{"compound": "Sc2Rh5SiB2", "space_group": "P4/mbm", "system": "neutral B vacancy, B-rich", "method": "r2SCAN meta-GGA", "formation energy [eV]": 0.95}